Calculated properties

* slab of Si(100)-(2×1) with each dimer atom capped by one Cl and 6.8 caps per nm² subsequently exchanged for F, recoil ejection of F from the surface, kick along the outward normal to the F atom, which has 1 F-Si bond to the surface and is outermost, 1.18 nm² cell at 0 K: r²SCAN+rVV10 on r²SCAN geometries (remark: the same calculation in r2SCAN missed its lab check on differences between elements' cohesive energies) unrelaxed binding energy of F (cost of removal as a neutral atom, all atoms fixed) 5.76 eV
* (0001)-oriented beta-Si3N4 with 6.0 OH plus 6.0 NH per nm² of surface, recoil ejection of Si(OH) from the surface, kick along the outward normal to the group Si(OH) as a whole, which has 3 Si-N bonds to the surface and whose Si lies 1.31 Å below the highest atom, 1.50 nm² cell at 0 K: HSE06 on r²SCAN geometries (remark: not checked against measurements) energy to remove a neutral Si(OH) fragment to infinity without any relaxation 13.32 eV